DFT results

compound; symmetry; system; theory; work function Φ [eV]
(10-14)-oriented rhombohedral C1 O1 Ti2 surface; R-3m, #166; -; r²SCAN; 2.71
(112)-oriented tetragonal Ga1 Li1 Ni2 surface; I4/mmm, #139; treated as non-magnetic; r²SCAN; 4.11
(11-20)-oriented trigonal Al2 Co2 Si1 surface; P-3m1, #164; treated as non-magnetic; r²SCAN; 4.83
(210)-oriented orthorhombic Lu1 Os1 Tm1 surface; Pnma, #62; -; r²SCAN; 3.47
C15 HfNi2; Fd-3m; (100) surface, no spin; GGA-PBEsol; 4.12
(001)-oriented tetragonal Hf3 Te2 surface; I4/mmm, #139; -; rev-vdW-DF2; 4.24
(10-12)-oriented hexagonal Al1 N3 Zr4 surface; P6_3/mmc, #194; -; r2SCAN+rVV10; 3.13
Ta4MoFe; P4/mmm; (116) surface; r²SCAN; 3.90
Nb5Mo; C2/m; (31-3) surface; r²SCAN; 4.55
(01-11)-oriented trigonal O1 Sc2 surface; P-3m1, #164; -; r²SCAN; 3.31
Ir4ZnB3; Pmmm; (001) surface; r²SCAN; 3.86
(11-22)-oriented hexagonal Er5 Si3 surface; P6_3/mcm, #193; -; r²SCAN; 3.33